rev-vdW-DF2 gives H adatom on Mo(321) precovered with 7.2 C atoms per nm² (1.11 nm² cell) (remark: the surface itself rearranges) a minimum bond length from adsorbed-species hydrogen to surface molybdenum of 1.88 Å.